Calculated properties

PBEsol gives Cd₃HgSSe₃ (Pm, monoclinic) a formation energy of -0.47 eV per atom.
r2SCAN+D3(BJ)-ATM gives C₅H₄F₂OS₂ (C2/c, monoclinic) a formation energy of -0.47 eV per atom.
r²SCAN gives Hf₅Ta (P-62m, hexagonal) a formation energy of 0.09 eV per atom.
HSE06 predicts that MgZr₈ (P6/mmm, hexagonal) (remark: doubtful: it includes the strain energy of another functional's geometry) has a formation energy of 0.04 eV per atom.
BEEF-vdW predicts that Rh₄AuMg₃ (I4/mmm, tetragonal) (remark: doubtful: it includes the strain energy of another functional's geometry) has a formation energy of -0.32 eV per atom.
BEEF-vdW predicts that Sb2AlP2As (I4/mmm) has a formation energy of 0.06 eV per atom.
PBEsol gives Ir3B2 (Imma) a formation energy of -0.20 eV per atom.
MACE-MPA-0 (machine-learned potential) gives W₂Ir₃Zn (P4/mmm, tetragonal) a formation energy of -0.31 eV per atom.